Simulation summary

amorphous GaZnO_x (Ga/Zn = 1/2), Zn atom (bonded to 5 O; 4.00 Å from the defect) at interstitial H (charge -1; as H on metal; nearest metals Zn at 1.6 Å, Zn at 1.7 Å, Ga at 2.5 Å, Zn at 2.9 Å and Zn at 2.9 Å); HSE06 on r2SCAN geometries (remark: such values missed their lab check; a learned potential made the glass; usually not the lowest form at this charge; includes a lasting rearrangement of the glass; the sign means little, as η is near 1); quadrupole coupling C_Q of ⁶⁷Zn: 30.9 MHz